DFT results

Within vdW-DF-cx, LaPdGeP(100) surface [P4/nmm, tetragonal] (6.2 Å slab) is found to have a theoretical energy band gap of 0.00 eV.
Within HSE06+D3, a sheet of ZrP2O6F2 [P-3m1] (2 layers) is found to have a theoretical energy band gap of 6.13 eV.